When SrCe2Se2F4 (space group I4/mmm) is calculated with r²SCAN, the effective hole mass parallel to the ab plane is 4.0 m₀. When BCl12La7 (space group R-3) is calculated with r²SCAN+rVV10, the occupation n_5d per La atom is 1.7, the barycentre of the filled part of the La 5d band referenced to the Fermi energy is -3.29 eV, the occupation n_4f per La atom is 0.2, the barycentre of the filled part of the La 4f band referenced to the Fermi energy is -3.29 eV, the occupation n_2p per B atom is 2.4 and the barycentre of the filled part of the B 2p band referenced to the Fermi energy is -1.12 eV.